DFT results

Sc2AsN (space group P4/mmm) was studied in PBEsol+SOC, where its mean density of states in a window of roughly ±0.2 eV centred on EF equals 0.080 states/eV per atom.